First-principles data

## ZnGaO(PO4) (space group P21/c)
r2SCAN results
density: 4.08 g/cm³
cohesive energy: 4.84 eV/atom

## TmHO (space group #166)
r2SCAN results
density: 8.69 g/cm³
energy above competing phases: 17 meV/atom